transition-state theory on HSE06-D3(BJ)//r2SCAN+rVV10 predicts that the reaction [C6H6N]* + GaCl3 → Cl* + [C6H6N]GaCl2 at a full inhibitor layer of aniline (bound by aniline + OH* → C6H6N* + H2O; 4.2 per nm²) on OH-terminated amorphous HfO2 (6.7 OH nm⁻²) (10 Pa gas pressure, 1.19 nm² cell) (remark: not checked against measurements; from a constrained structure, not a true saddle; one patch of a glass that a learned potential made; the top may be a constrained point on the way into the layer; with estimated vibrations) has a Arrhenius activation energy of the reaction from the adsorbed state (250 °C) of 1.03 eV, a log10 of the rate constant of the reaction from the adsorbed state in s⁻¹ (250 °C) of 3.2 and a log10 of the reaction probability per collision (250 °C) of -4.6.